Ba3Be3AsP2H3 (space group R3) was studied in PBEsol, where its mean clamped-ion dielectric constant equals 9.544 and its long-wavelength index of refraction (isotropic average) equals 3.089.

BiSbSe₃ (space group Pmn2₁) was studied in SG4 (remark: doubtful), where its mean clamped-ion dielectric constant equals 18.72 and its long-wavelength index of refraction (isotropic average) equals 4.327.